First-principles data

DFT-PBEsol gives the (11-20) face of Tl (P63/mmc) (8.6 Å film) a work function of 3.64 eV. In the lab, Tl (P63/mmc) shows a work function of 3.8 eV (photoelectric).